HSE06 gives ZnCu2SiO4 (010) in C2/m, No. 12 (7.0 Å thick) a calculated band gap of 2.3 eV.

PBEsol gives a neutral Au vacancy in V2NiAu in P4/mmm (32-atom cell) a density of states within about 0.4 eV of the Fermi level of 1.070 states/eV per atom.

LAK predicts that Sn3HfZn4O12 in P-1, No. 2 (remark: doubtful: it includes the strain energy of another functional's geometry) has an energy of formation of -2.1 eV/atom.

PBEsol predicts that a Vac_Cl^0 center in Sb3O4Cl in P2/c, No. 13 (32-atom supercell) (remark: doubtful: the result may have an error that comes from the set-up or the analysis) has a largest spin moment on one atom of 0.035 μB.

TASK predicts that a (101) film of CoCaSb2 (thickness ≈ 8 Å, indices referred to the ordered cell, Bi substituted for the outermost Sb) has a calculated band gap of 0.0 eV.

PBEsol predicts that copper disulfide (11-20) in R-3m, No. 166 (12.7 Å thick) has a density of states within about 0.2 eV of the Fermi level of 0.453 states/eV per atom.

LDA gives GaIn2P2As (010) in Cm, No. 8 (4.1 Å thick) a calculated band gap of 1.8 eV.

optB88-vdW predicts that a Vac_S^0 center (site 3 of 6) in PtSnS3Te in Cm, No. 8 (24-atom supercell) has a density of states within about 0.4 eV of the Fermi level of 0.173 states/eV per atom.

LDA gives a Sb_Ge center (site 6 of 8) in SnGe2 in Cm, No. 8 (substitution level 1/24) a density of states within about 0.4 eV of the Fermi level of 0.176 states/eV per atom.

MACE-MPA-0 (machine-learned potential) predicts that Ba4SiGeO8 in Pm, No. 6 has a volume of 19 Å³/atom.

LDA gives an Os_Fe center in Al5FeSc in P4/mmm, No. 123 (substitution level 1/4) (remark: doubtful: it includes the strain energy of another functional's geometry) a substitution energy of -0.1 eV.

r2SCAN gives a Vac_B^0 center in Hf2ScB6 in P-31m, No. 162 (27-atom supercell) a mean outward shift of the defect site's first shell of neighbours of 0.128 Å and a largest shift of a host atom of 0.142 Å.

PET-OMat-S (machine-learned potential) gives Sn6Au3Pd in P3m1, No. 156 a volume of 24 Å³/atom.

r2SCAN predicts that Nb4TiC4 (001) in I4/m, No. 87 (6.7 Å thick) has a work function of 3.5 eV.

TM gives Sn substituting for Hf in HfB2 in P-3m1 (1 in 18) (remark: doubtful: it includes the strain energy of another functional's geometry) a substitution energy of 6.8 eV.

HSE06 gives Al7As5Sb2 in I-4m2 a calculated widest gap near the Fermi level of 1.643 eV and a calculated gap between filled and empty levels of 1.643 eV.

r2SCAN gives the (110) surface of Ti4Rh5Al in P4/mmm (8.2 Å film) a density of states within about 0.2 eV of the Fermi level of 0.830 states/eV per atom.

In experiments on CdTe (F-43m), the formation enthalpy is -92 kJ/mol, or -0.477 eV/atom (298 K). PBEsol gives cadmium telluride in Pnma, No. 62 an energy of formation of -0.3 eV/atom.

HSE06 predicts that BiAg5Pd6 (010) in Cmmm, No. 65 (6.2 Å thick) (remark: doubtful) has a density of states within about 0.2 eV of the Fermi level of 0.219 states/eV per atom.

r²SCAN0 predicts that a Vac_Br^0 center (site 3 of 3) in Sr4SbBr5 in C2/m, No. 12 (30-atom supercell) has a calculated gap between filled and empty levels of 1.789 eV, a net spin moment of the cell of 1 μB and a largest spin moment on one atom of 0.036 μB.

HSE06 predicts that CoNi3 in R-3m (remark: doubtful: it includes the strain energy of another functional's geometry) has an energy of formation of -0.1 eV/atom.

HSE06 predicts that a Ni_Li center in a sheet of LiH2N (8.33% Ni substitution) has a calculated widest gap near the Fermi level of 3.433 eV, a calculated gap between filled and empty levels of 3.433 eV, a net spin moment of the cell of 1 μB and a largest spin moment on one atom of 0.980 μB.

HSE06 predicts that TiHf3P4 (11-20) in P3m1, No. 156 (3.6 Å thick) has a work function of 4.6 eV.

When TiO2 (rutile, P42/mnm) is measured, the formation enthalpy is -932 kJ/mol (298 K). HSE06 gives titanium dioxide(B) in C2/m, No. 12 an energy of formation of -3.3 eV/atom.

PBEsol gives WCrN2 in Pmm2, No. 25 ((001) biaxial strain ε = -1.6% (a {10-10} plane of the underlying hexagonal structure)) a lattice constant a of 2.694 Å, a lattice constant b of 2.727 Å and a lattice constant c of 4.821 Å.

OFR2 gives Ta3NbN4O4 in C2 a volume of 13 Å³/atom.

DD-r²SCANH gives a S_Se center (site 5 of 6) in W2Se3Te in P1, No. 1 (substitution level 1/12) a calculated widest gap near the Fermi level of 1.351 eV and a calculated gap between filled and empty levels of 1.351 eV.

r2SCAN predicts that a Pt_Au center in Au2Nb3 in I4/mmm, No. 139 (substitution level 1/10) has a density of states within about 0.4 eV of the Fermi level of 0.650 states/eV per atom.

vdW-DF3-opt2 gives Mo3Hf2Si4 (100) in P2_1/c, No. 14 (12.5 Å thick) (remark: doubtful: it includes the strain energy of another functional's geometry) a surface energy of 2.2 J/m2.

r2SCAN predicts that Cd2Li2KCsO4 in Cm, No. 8 has a mean electron mass of 0.38 m_e.

PBEsol gives a Pt_Rh center in CoRhMnGe in F-43m, No. 216 (substitution level 1/8) a lattice constant a of 5.862 Å, a mean distance from the doped site to its 8 nearest neighbours of 2.572 Å and a change in volume per atom of 0.781 %.

r2SCAN gives a Vac_In^0 center in InSc in P4/mmm, No. 123 (32-atom supercell) a mean outward shift of the defect site's first shell of neighbours of -0.025 Å and a largest shift of a host atom of 0.086 Å.